Compound, Symmetry, Method, Result
Yb3Zn11, Immm, r2SCAN meta-GGA, lightness in the CIE L*a*b* color space 84; a* 3; CIELAB b* 2; chroma in the CIE L*a*b* colour space 4
Y5Rh4Ir, P4/mmm, r2SCAN meta-GGA, hyperbolic spectral bandwidth Δ(ħω) 0.00 eV; mean interband ε″ (800–2500 nm) 38
CeInSiS4, P-1, r²SCAN+rVV10, Ce 5d orbital occupancy per atom 1.7; Ce 4f orbital occupancy per atom 1.2; VBM-referenced center of mass of the occupied Ce 4f partial DOS -0.25 eV; In 5s orbital occupancy per atom 1.9; VBM-referenced center of mass of the occupied In 5s partial DOS -3.14 eV; In 5p orbital occupancy per atom 0.8
C4H2O3, P212121, r²SCAN+rVV10, conduction-band effective mass 6.30 m_e
ScRhAs, "Pnma, No. 62", r2SCAN meta-GGA, mean interband ε″ (800–2500 nm) 18
C8H14Cl4CuN4S2, "P-1, No. 2", HSE06 hybrid DFT, maximum absolute site-projected moment within Cu spheres 0.67 μB
Ti4WIn3, "P4/mmm, No. 123", r2SCAN meta-GGA, C11 178 GPa; C12 90.8 GPa; C13 91.5 GPa; C33 126 GPa; C44 81.6 GPa; C66 62.3 GPa
CIPSe, "P-31c, No. 163", r²SCAN+rVV10, band gap pressure coefficient -5.0 meV/GPa; calculated volumetric deformation potential of the energy gap 0.13 eV; calculated V(∂E_g^dir/∂V) -0.03 eV; bulk modulus under hydrostatic loading 26.1 GPa